| compound | system | functional | remark | ν_anh (Morse estimate) [cm⁻¹] |
|---|---|---|---|---|
| hydroxylated α-cristobalite SiO₂(101) (single silanols, 4.9 OH/nm²) | band of the O-H stretch of weakly hydrogen-bonded OH bonded to Si (one mode per cell) at the reacting site before the step O-H* + Hf(MeCp)2Me(OMe) → O-Hf(MeCp)2(OMe)* + CH4, 1.6 nm² supercell | r²SCAN+rVV10 | such values missed their lab check in r2SCAN+rVV10; rough for a hydrogen-bonded group | 3500 |